Formula & Case & Method & Remark & log10 of the probability of reaction per impinging gas molecule at 300 °C, provided the layer does not block it \\
\hline
α-H elimination from adsorbed CpRu(CO)2(C2H5) to CpRu(CO)2(CHCH3)* + H* on Ru(0001) precovered with 5.0 C$_2$H$_5$/nm² & 1.59 nm² cell & harmonic transition-state theory on r²SCAN+rVV10//rev-vdW-DF2 & the same calculation in rev-vdW-DF2 missed its lab check on clean surfaces' barriers; the layer rearranges into a higher form than its reference, and a lower one may exist; the search may have missed a lower arrangement of the layer; any barrier to entering the layer is left out; may be too fast, as any rise to the separated fragments isn't counted & 0.0 \\
reaction Ir(EtCp)(cod)* → Ir(cyclo[C(CHCH3)CHCHCHCH])(cod)* + H* on Ir(211) precovered with 5.5 H per nm² & 1.82 nm² cell, cod: 1,5-cyclooctadiene & harmonic transition-state theory on RPBE//rev-vdW-DF2 & any barrier to entering the layer is left out; may be too fast, as any rise to the separated fragments isn't counted & -21.0 \\
reaction Mo(PhEt)2* → Mo(cyclo[C(CHCH3)CHCHCHCHCH])(PhEt)* + H* on Mo(321) precovered with 0.6 PhEt per nm² & 1.67 nm² cell, PhEt: ethylbenzene & harmonic transition-state theory on rev-vdW-DF2 & this method missed its lab check on clean surfaces' barriers; any barrier to entering the layer is left out; may be too fast, as any rise to the separated fragments isn't counted & 0.0 \\
reaction Rh(acac)(cod)* → Rh(cod)* + acac* on Rh(111) precovered with 2.5 CH3 per nm² & 1.57 nm² cell, acac: acetylacetonate, cod: 1,5-cyclooctadiene & harmonic transition-state theory on r²SCAN+rVV10//rev-vdW-DF2 & the same calculation in rev-vdW-DF2 missed its lab check on clean surfaces' barriers; the layer rearranges into a higher form than its reference, and a lower one may exist; the search may have missed a lower arrangement of the layer; any barrier to entering the layer is left out; DFT didn't follow the whole path; the slab's lower magnetic state isn't used; may be too fast, as any rise to the separated fragments isn't counted & 0.0 \\